First-principles data

| crystal | space group | functional | result |
|---|---|---|---|
| Al$_8$Sr$_{14}$Ge$_3$ | R$\bar{3}$, No. 148 | DFT (r2SCAN) | electric field gradient (EFG) V$_{zz}$ at germanium nuclei 2.51 ×10²¹ V/m²; η$_Q$(Ge) 0.95; magnitude of C$_Q$(Ge) 11.9 MHz; highest pure quadrupole resonance frequency of germanium 1.83 MHz |
| W2TeSe3 | P3m1 | r²SCAN+rVV10 | electric field gradient (EFG) V$_{zz}$ at tellurium nuclei -16.0 ×10²¹ V/m²; η$_Q$(Te) 0.00 |
| Ba8RhIr2 | C2/m | r²SCAN+rVV10 | electric field gradient (EFG) V$_{zz}$ at rhodium nuclei 5.23 ×10²¹ V/m²; η$_Q$(Rh) 0.35 |
| C$_{15}$H$_{14}$BrN | Cc, No. 9 | r²SCAN+rVV10 | electric field gradient (EFG) V$_{zz}$ at nitrogen nuclei -8.80 ×10²¹ V/m²; η$_Q$(N) 0.22; magnitude of C$_Q$(N) 4.35 MHz; highest pure quadrupole resonance frequency of nitrogen 3.50 MHz; electric field gradient (EFG) V$_{zz}$ at bromine nuclei 72.6 ×10²¹ V/m²; η$_Q$(Br) 0.14 |
| PaGeO$_4$Br | C2/m, No. 12 | DFT (r2SCAN) | electric field gradient (EFG) V$_{zz}$ at protactinium nuclei -24.1 ×10²¹ V/m²; η$_Q$(Pa) 0.31; electric field gradient (EFG) V$_{zz}$ at germanium nuclei 5.64 ×10²¹ V/m²; η$_Q$(Ge) 0.06; magnitude of C$_Q$(Ge) 26.7 MHz; highest pure quadrupole resonance frequency of germanium 4.45 MHz |
| AlInPd$_3$ | P2$_1$/m, No. 11 | DFT (r2SCAN) | electric field gradient (EFG) V$_{zz}$ at indium nuclei -13.3 ×10²¹ V/m²; η$_Q$(In) 0.70; magnitude of C$_Q$(In) 249 MHz; highest pure quadrupole resonance frequency of indium 39.8 MHz; electric field gradient (EFG) V$_{zz}$ at aluminum nuclei -3.09 ×10²¹ V/m²; η$_Q$(Al) 0.24 |
| ordered Zr$_{0.5}$Ti$_{0.5}$Ni$_2$ | F$\bar{4}$3m, No. 216 | DFT (r2SCAN) | electric field gradient (EFG) V$_{zz}$ at zirconium nuclei 0.00 ×10²¹ V/m²; electric field gradient (EFG) V$_{zz}$ at titanium nuclei 0.00 ×10²¹ V/m²; electric field gradient (EFG) V$_{zz}$ at nickel nuclei -2.28 ×10²¹ V/m²; η$_Q$(Ni) 0.00; magnitude of C$_Q$(Ni) 8.92 MHz; highest pure quadrupole resonance frequency of nickel 4.46 MHz |
| PbGaO$_4$B | Pnma, No. 62 | DFT (r2SCAN) | electric field gradient (EFG) V$_{zz}$ at boron nuclei 2.55 ×10²¹ V/m²; η$_Q$(B) 0.07; magnitude of C$_Q$(B) 2.50 MHz; highest pure quadrupole resonance frequency of boron 1.25 MHz |
| Zn$_2$PdCa | Pnma, No. 62 | DFT (r2SCAN) | electric field gradient (EFG) V$_{zz}$ at calcium nuclei 2.18 ×10²¹ V/m²; η$_Q$(Ca) 0.88; magnitude of C$_Q$(Ca) 2.15 MHz; highest pure quadrupole resonance frequency of calcium 0.422 MHz; electric field gradient (EFG) V$_{zz}$ at palladium nuclei 10.7 ×10²¹ V/m²; η$_Q$(Pd) 0.26 |
| Ag$_2$Rb$_2$GeSe$_4$ | Fddd, No. 70 | r²SCAN+rVV10 | electric field gradient (EFG) V$_{zz}$ at rubidium nuclei -3.89 ×10²¹ V/m²; η$_Q$(Rb) 0.38; magnitude of C$_Q$(Rb) 12.5 MHz; highest pure quadrupole resonance frequency of rubidium 6.42 MHz; electric field gradient (EFG) V$_{zz}$ at silver nuclei -19.5 ×10²¹ V/m²; η$_Q$(Ag) 0.31 |
| C12H17ClO3 | P-1 | r²SCAN+rVV10 | electric field gradient (EFG) V$_{zz}$ at chlorine nuclei 33.0 ×10²¹ V/m²; η$_Q$(Cl) 0.04; magnitude of C$_Q$(Cl) 65.2 MHz; highest pure quadrupole resonance frequency of chlorine 32.6 MHz |
| CrTaP | P$\bar{6}$2m, No. 189 | DFT (r2SCAN) | electric field gradient (EFG) V$_{zz}$ at tantalum nuclei -13.1 ×10²¹ V/m²; η$_Q$(Ta) 0.58; magnitude of C$_Q$(Ta) 1002 MHz; highest pure quadrupole resonance frequency of tantalum 207 MHz; electric field gradient (EFG) V$_{zz}$ at chromium nuclei -1.01 ×10²¹ V/m²; η$_Q$(Cr) 0.29 |